When Al_Si-O_i in beta-Si3N4 (charge 0, spin 1/2, about C1 symmetry, nucleus: N with 2 Si at 1.73 to 1.74 Å and 1 Al at 1.84 Å, 2.33 Å from the atom with the most spin) is calculated with HSE06, the ¹⁴N Fermi contact hyperfine constant is 20.2 MHz, the nitrogen-14 anisotropic hyperfine parameter (A∥ − a)/2 is 20.3 MHz, the quadrupolar coupling constant CQ for nitrogen-14 is -1.69 MHz, the asymmetry parameter of the electric-field-gradient (EFG) tensor is 0.79, the net spin within the atom's Voronoi cell is 0.388 electrons and the site-projected net spin of s character (PAW sphere) is 0.012 electrons. We ran r2SCAN on HSE06 geometries on Al_Ga-V_Ga in GaN (charge -2, spin 1/2, about C1 symmetry, nucleus: N with 3 Ga at 1.92 to 1.93 Å, with the most spin) (remark: in a test radical the isotropic part was over 25% off the all-electron value) and found that its ¹⁴N Fermi contact hyperfine constant is 60.6 MHz and its nitrogen-14 anisotropic hyperfine parameter (A∥ − a)/2 is 36.6 MHz. When Al_N in AlN (charge -1, spin 1/2, about Cs symmetry, nucleus: N with 4 Al at 1.84 to 1.90 Å, 3.21 Å from the atom with the most spin, mean of 2 alike) is calculated with DD-PBE0 on HSE06 geometries, the ¹⁴N Fermi contact hyperfine constant is 3.61 MHz, the nitrogen-14 anisotropic hyperfine parameter (A∥ − a)/2 is 0.65 MHz, the quadrupolar coupling constant CQ for nitrogen-14 is -0.85 MHz and the net spin within the atom's Voronoi cell is 0.013 electrons. When N_Si in Si (charge 0, spin 1/2, about C3v symmetry, nucleus: N with 3 Si at 1.84 Å, part of the defect, 3.14 Å from the atom with the most spin) is calculated with r2SCAN on HSE06 geometries (remark: in a test radical the isotropic part was over 25% off the all-electron value), the ¹⁴N Fermi contact hyperfine constant is 37.9 MHz and the nitrogen-14 anisotropic hyperfine parameter (A∥ − a)/2 is 2.15 MHz. We ran DD-PBE0 on HSE06 geometries on O_N-H_i in sinoite (Si2N2O) (charge +1, spin 1/2, about C1 symmetry, nucleus: N with 3 Si at 1.69 to 1.75 Å, 2.53 Å from the atom with the most spin) (remark: this charge is never the stable one) and found that its ¹⁴N Fermi contact hyperfine constant is 7.17 MHz, its nitrogen-14 anisotropic hyperfine parameter (A∥ − a)/2 is 1.99 MHz, its quadrupolar coupling constant CQ for nitrogen-14 is -2.33 MHz and its net spin within the atom's Voronoi cell is 0.032 electrons. We ran PBEsol on HSE06 geometries on B_Si-N_O in α-quartz SiO2 (charge +1, spin 1/2, about C1 symmetry, nucleus: N with 1 O at 1.33 Å, 1 B at 1.54 Å and 1 Si at 1.89 Å, part of the defect and with the most spin) and found that its ¹⁴N Fermi contact hyperfine constant is 20.1 MHz, its nitrogen-14 anisotropic hyperfine parameter (A∥ − a)/2 is 33.1 MHz, its quadrupolar coupling constant CQ for nitrogen-14 is 4.92 MHz and its net spin within the atom's Voronoi cell is 0.602 electrons. We ran HSE06 on N_O-N_O in bixbyite In2O3 (Ia-3, #206) (charge +3, spin 1/2, about C1 symmetry, nucleus: N with 1 N at 1.18 Å and 2 In at 2.34 to 2.45 Å, part of the defect, 1.18 Å from the atom with the most spin) and found that its ¹⁴N Fermi contact hyperfine constant is 7.16 MHz, its nitrogen-14 anisotropic hyperfine parameter (A∥ − a)/2 is 23.1 MHz, its quadrupolar coupling constant CQ for nitrogen-14 is 5.08 MHz, its asymmetry parameter of the electric-field-gradient (EFG) tensor is 0.05, its net spin within the atom's Voronoi cell is 0.410 electrons and its site-projected net spin of s character (PAW sphere) is 0.007 electrons. When V_B-V_N in c-BN (charge +1, spin 1/2, about Cs symmetry, nucleus: N with 4 B at 1.56 to 1.58 Å, 2.44 Å from the atom with the most spin, mean of 2 alike) is calculated with r2SCAN on HSE06 geometries (remark: in a test radical the isotropic part was over 25% off the all-electron value), the ¹⁴N Fermi contact hyperfine constant is 7.71 MHz and the nitrogen-14 anisotropic hyperfine parameter (A∥ − a)/2 is 2.55 MHz.